Al2O3 in the amorphous state, reaction Al-O + NH3 → Al-NH2 + H-O of one molecule with one Al-O bond, scission of a representative 1.77 Å bond, with 4 O around the attacked aluminum and 3 Al around the leaving oxygen, whose other bonds lie 115° and 118° from it; r2SCAN+rVV10 (remark: a learned potential made the glass); calculated band gap E_g at Γ of the pristine host (no molecule present) 4.31 eV; calculated zone-center band gap of the supercell with the intact molecule next to the reaction site 4.43 eV
phosphosilicate glass (P/Si molar ratio 0.125, simulated as Si32P4O74), reaction Si-O + HBr → Si-Br + H-O of one molecule with one Si-O bond, one bond selected for low E_product, r = 1.63 Å, θ(Si–O–Si) = 137°, nearest neighbors of attacked Si: 4 O, of leaving O: 2 Si; r2SCAN+rVV10 (remark: the glass is a bond-switching model); calculated band gap E_g at Γ of the pristine host (no molecule present) 5.94 eV; calculated zone-center band gap of the supercell with the intact molecule next to the reaction site 5.71 eV; calculated E_g (Γ point, TS) 4.14 eV; calculated E_g(Γ) of the product cell 5.72 eV
amorphous organosilicate dielectric (SiCOH) with a CH2 bridge fraction of 0.25 (model composition Si32C16O48H32), reaction Si-C + NH3 → Si-NH2 + H-C of one molecule with one Si-C bond, a single typical 1.87 Å bond between the attacked Si (bound to 2 O, 2 C) and the leaving C (bound to 2 H, 2 Si, angles to the bond 108°, 108°, 120°); PBE0-D3(BJ) on r2SCAN+rVV10 geometries (remark: the glass is a bond-switching model); calculated band gap E_g at Γ of the pristine host (no molecule present) 7.01 eV; calculated zone-center band gap of the supercell with the intact molecule next to the reaction site 7.05 eV; calculated E_g (Γ point, TS) 5.24 eV; calculated E_g(Γ) of the product cell 6.95 eV
amorphous silicon oxycarbide with 9% C and no H (modelled as Si42C10O64), reaction Si-O + NH3 → Si-NH2 + H-O of one molecule with one Si-O bond, at one 1.67 Å bond picked for a low transition state, with the attacked Si bonded to 4 O, and the leaving O to 2 Si at an angle of 158° to the bond; PBE0-D3(BJ) on r2SCAN+rVV10 geometries (remark: the glass is a bond-switching model); calculated band gap E_g at Γ of the pristine host (no molecule present) 6.71 eV; calculated zone-center band gap of the supercell with the intact molecule next to the reaction site 6.70 eV; calculated E_g (Γ point, TS) 6.37 eV; calculated E_g(Γ) of the product cell 6.75 eV
Hf2Si2O5N2 in the amorphous state, reaction Si-O + H2O → Si-OH + H-O of one molecule with one Si-O bond, for one 1.59 Å bond taken as typical, with O (linking 1 Si and 1 Hf at 129°) displaced from the attacked Si (4-fold coordinated by O); r2SCAN+rVV10 (remark: a learned potential made the glass); calculated band gap E_g at Γ of the pristine host (no molecule present) 3.65 eV; calculated zone-center band gap of the supercell with the intact molecule next to the reaction site 3.74 eV
Si36N22C28H54 model of a-SiCN:H at 39 at% H, reaction Si-C + H2 → Si-H + H-C of one molecule with one Si-C bond, at a single typical bond 1.85 Å long, where the attacked Si has 1 Si–H, 1 Si–N and 2 Si–C bonds and the leaving C has 1 C–H and 3 C–Si bonds, the reacting one at 106°, 110° and 116° to the others; PBE0-D3(BJ) on r2SCAN+rVV10 geometries (remark: the glass is a bond-switching model); calculated band gap E_g at Γ of the pristine host (no molecule present) 5.67 eV; calculated zone-center band gap of the supercell with the intact molecule next to the reaction site 5.67 eV; calculated E_g (Γ point, TS) 5.49 eV; calculated E_g(Γ) of the product cell 5.66 eV
OSG (SiCOH) with one methyl group per Si atom (modeled as Si22C22O33H66), reaction Si-O + NH3 → Si-NH2 + H-O of one molecule with one Si-O bond, one bond chosen as representative, 1.62 Å long, coordination 3 O + 1 C at the attacked Si and 2 Si at the leaving O, angle at that O 150°; PBE0-D3(BJ) on r2SCAN+rVV10 geometries (remark: the glass is a bond-switching model); calculated band gap E_g at Γ of the pristine host (no molecule present) 7.60 eV; calculated zone-center band gap of the supercell with the intact molecule next to the reaction site 7.03 eV; calculated E_g (Γ point, TS) 6.81 eV; calculated E_g(Γ) of the product cell 6.95 eV
TiO2 in the amorphous state, reaction Ti-O + H2O → Ti-OH + H-O of one molecule with one Ti-O bond, scission of a representative 2.02 Å bond, with 6 O around the attacked titanium and 3 Ti around the leaving oxygen, whose other bonds lie 101° and 138° from it; PBE0-D3(BJ) on r2SCAN+rVV10 geometries (remark: a learned potential made the glass; the attacked bond doesn't fully break); calculated E_g(Γ) of the product cell 4.76 eV
a-SiC:H with 42 at.% H (modeled as Si40C44H60), reaction Si-Si + H2 → Si-H + H-Si of one molecule with one Si-Si bond, one scissile bond of 2.4 Å chosen for a low-energy transition state, 3 C and 1 Si around the attacked Si, 3 C and 1 Si around the leaving Si at 96°, 101° and 118° to the scissile bond; PBE0-D3(BJ) on r2SCAN+rVV10 geometries (remark: the glass is a bond-switching model); calculated band gap E_g at Γ of the pristine host (no molecule present) 4.32 eV; calculated zone-center band gap of the supercell with the intact molecule next to the reaction site 4.32 eV; calculated E_g(Γ) of the product cell 4.39 eV
ZrO2 in the amorphous state, reaction Zr-O + NH3 → Zr-NH2 + H-O of one molecule with one Zr-O bond, single 2.03 Å bond picked for low TS energy, attacked Zr 7-fold coordinated by O, leaving O 3-fold coordinated by Zr with its other bonds at 106° and 110° to this one; PBE0-D3(BJ) on r2SCAN+rVV10 geometries (remark: a learned potential made the glass; the attacked bond doesn't fully break); calculated E_g (Γ point, TS) 5.87 eV; calculated E_g(Γ) of the product cell 5.88 eV
amorphous Si40O40N18C10H14 cell representing SiOCN with 11 at.% H, reaction Si-O + HF → Si-F + H-O of one molecule with one Si-O bond, single representative site, bond length 1.66 Å, bond angle 120° at the leaving O, nearest neighbors 2 O, 1 N and 1 C for the attacked Si and 2 Si for the leaving O; PBE0-D3(BJ) on r2SCAN+rVV10 geometries (remark: the glass is a bond-switching model; the attacked bond doesn't fully break); calculated E_g (Γ point, TS) 6.15 eV; calculated E_g(Γ) of the product cell 6.10 eV
borophosphosilicate glass with three B and two P to 14 Si (modelled as Si28B6P4O75), reaction P-O + H2 → P-H + H-O of one molecule with one P-O bond, at one 1.57 Å bond picked for a low product, with the attacked P bonded to 4 O, and the leaving O to 1 P and 1 Si at an angle of 163° to the bond; PBE0-D3(BJ) on r2SCAN+rVV10 geometries (remark: the glass is a bond-switching model); calculated band gap E_g at Γ of the pristine host (no molecule present) 7.81 eV; calculated zone-center band gap of the supercell with the intact molecule next to the reaction site 7.85 eV; calculated E_g(Γ) of the product cell 7.84 eV
InGaZnO4 in the amorphous state, reaction Zn-O + HF → Zn-F + H-O of one molecule with one Zn-O bond, at one 2 Å bond picked for a low transition state, with the attacked Zn bonded to 4 O, and the leaving O to 1 Ga, 2 Zn and 1 In at angles of 111°, 120° and 122° to the bond; PBE0-D3(BJ) on r2SCAN+rVV10 geometries (remark: a learned potential made the glass); calculated band gap E_g at Γ of the pristine host (no molecule present) 3.24 eV
amorphous Si28B24N54C8H10 cell representing SiBCN with 8 at.% H, reaction Si-C + H2 → Si-H + H-C of one molecule with one Si-C bond, a single typical 1.9 Å bond between the attacked Si (bound to 3 N, 1 C) and the leaving C (bound to 2 B, 2 Si, angles to the bond 99°, 107°, 119°); PBE0-D3(BJ) on r2SCAN+rVV10 geometries (remark: the glass is a bond-switching model; this glass's gap and easiest reactions may be those of defects); calculated band gap E_g at Γ of the pristine host (no molecule present) 4.09 eV; calculated zone-center band gap of the supercell with the intact molecule next to the reaction site 4.09 eV; calculated E_g (Γ point, TS) 4.09 eV; calculated E_g(Γ) of the product cell 4.06 eV
Si36F8O68 model of FSG (SiOF) containing 7 atom % F, reaction Si-F + HCl → Si-Cl + HF of one molecule with one Si-F bond, local geometry of one 1.58 Å bond selected for an energetically low transition state: target Si 1.58 Å from its F and 1.61, 1.61 and 1.61 Å from its three O, outgoing F linked to 1 Si; PBE0-D3(BJ) on r2SCAN+rVV10 geometries (remark: the glass is a bond-switching model); calculated band gap E_g at Γ of the pristine host (no molecule present) 8.45 eV; calculated zone-center band gap of the supercell with the intact molecule next to the reaction site 8.03 eV; calculated E_g (Γ point, TS) 8.24 eV; calculated E_g(Γ) of the product cell 8.35 eV
amorphous Si2N2O, reaction Si-N + HF → Si-F + H-N of one molecule with one Si-N bond, at one 1.73 Å bond picked for a low transition state, with the attacked Si bonded to 3 O and 1 N, and the leaving N to 3 Si at angles of 116° and 123° to the bond; r2SCAN+rVV10 (remark: a learned potential made the glass); calculated band gap E_g at Γ of the pristine host (no molecule present) 3.60 eV; calculated zone-center band gap of the supercell with the intact molecule next to the reaction site 3.70 eV
silicon-rich hydrogenated amorphous silicon nitride (SiN:H) with 13% H (modelled as Si52N56H16), reaction Si-N + NH3 → Si-NH2 + H-N of one molecule with one Si-N bond, at one 1.75 Å bond picked for a low transition state, with the attacked Si bonded to 3 N and 1 Si, and the leaving N to 1 H and 2 Si at angles of 109° and 123° to the bond; PBE0-D3(BJ) on r2SCAN+rVV10 geometries (remark: the glass is a bond-switching model); calculated band gap E_g at Γ of the pristine host (no molecule present) 3.99 eV; calculated zone-center band gap of the supercell with the intact molecule next to the reaction site 3.95 eV
Zr2Al2O7 in the amorphous state, reaction Zr-O + H2O → Zr-OH + H-O of one molecule with one Zr-O bond, at a representative 2.38 Å Zr–O bond, with the attacked Zr coordinated by 7 O, and the leaving O by 1 Al and 3 Zr at 87°, 90° and 129° to that bond; PBE0-D3(BJ) on r2SCAN+rVV10 geometries (remark: a learned potential made the glass; the molecule splits at another bond first; the attacked bond doesn't fully break); calculated E_g(Γ) of the product cell 5.92 eV
Ta3N5 in the amorphous state, reaction Ta-N + HF → Ta-F + H-N of one molecule with one Ta-N bond, scission of a representative 2.07 Å bond, with 5 N around the attacked tantalum and 3 Ta around the leaving nitrogen, whose other bonds lie 103° and 121° from it; PBE0-D3(BJ) on r2SCAN+rVV10 geometries (remark: a learned potential made the glass); calculated band gap E_g at Γ of the pristine host (no molecule present) 3.08 eV
Si4O5N2 in the amorphous state, reaction Si-O + HF → Si-F + H-O of one molecule with one Si-O bond, site selected for a low-energy activated complex, Si–O distance 1.64 Å, first shell of 3 O and 1 N for the attacked Si and 2 Si for the leaving O, Si–O–Si = 125°; PBE0-D3(BJ) on r2SCAN+rVV10 geometries (remark: a learned potential made the glass; the attacked bond doesn't fully break); calculated E_g (Γ point, TS) 6.16 eV; calculated E_g(Γ) of the product cell 6.20 eV
La2Si2O7 in the amorphous state, reaction La-O + H2O → La-OH + H-O of one molecule with one La-O bond, one representative bond of length 2.43 Å between the attacked La (bound to 8 O) and the departing O (bound to 1 Si and 2 La, at 108° and 157° to the bond); r2SCAN+rVV10 (remark: a learned potential made the glass); calculated band gap E_g at Γ of the pristine host (no molecule present) 4.51 eV; calculated zone-center band gap of the supercell with the intact molecule next to the reaction site 4.40 eV; calculated E_g (Γ point, TS) 4.71 eV; calculated E_g(Γ) of the product cell 4.76 eV
SiO2 in the amorphous state, reaction Si-O + HF → Si-F + H-O of one molecule with one Si-O bond, scission of a representative 1.63 Å bond, with 4 O around the attacked silicon and 2 Si subtending 128° at the leaving oxygen; r2SCAN+rVV10 (remark: a learned potential made the glass); calculated band gap E_g at Γ of the pristine host (no molecule present) 6.23 eV; calculated zone-center band gap of the supercell with the intact molecule next to the reaction site 6.24 eV; calculated E_g (Γ point, TS) 6.20 eV; calculated E_g(Γ) of the product cell 6.16 eV
MgSiO3 in the amorphous state, reaction Mg-O + H2O → Mg-OH + H-O of one molecule with one Mg-O bond, single 1.91 Å bond chosen for low E_TS, 5 O around the attacked Mg, 1 Si and 2 Mg around the leaving O, whose other bonds make 88° and 170° with this one; PBE0-D3(BJ) on r2SCAN+rVV10 geometries (remark: a learned potential made the glass); calculated band gap E_g at Γ of the pristine host (no molecule present) 6.18 eV; calculated zone-center band gap of the supercell with the intact molecule next to the reaction site 6.38 eV
Ta2O5 in the amorphous state, reaction Ta-O + HF → Ta-F + H-O of one molecule with one Ta-O bond, scission of a representative 1.84 Å bond, with 6 O around the attacked tantalum and 2 Ta subtending 145° at the leaving oxygen; PBE0-D3(BJ) on r2SCAN+rVV10 geometries (remark: a learned potential made the glass); calculated band gap E_g at Γ of the pristine host (no molecule present) 5.52 eV; calculated zone-center band gap of the supercell with the intact molecule next to the reaction site 5.52 eV